Simulation summary

Q: What does HISS give for oxygen vacancy with incorporated sulfur near the interface between amorphous SiO₂ and the amorphous InGaZnO₄ beneath it (0.7 Å deep in a-InGaZnO₄, measured from interface 2) (remark: one site in one model; shallow levels aren't counted)?
A: The stable defect charge at EF − EV = 0, with EV that of a-InGaZnO₄ is 2 e and the defect charge state with the Fermi level at the conduction band edge of amorphous InGaZnO₄ is 0.00 e.

Q: What does r2SCAN give for a vacant O site with NH introduced, near the interface of amorphous Al₂O₃ on amorphous InGaZnO₄ (1.5 Å deep in a-InGaZnO₄, measured from interface 1) (remark: one site in one model; shallow levels aren't counted; the passivant doesn't stay bonded at the defect; includes a wider rearrangement of the stack; a more oxidized form may be more stable)?
A: The stable defect charge at EF − EV = 0, with EV that of a-InGaZnO₄ is 6 e.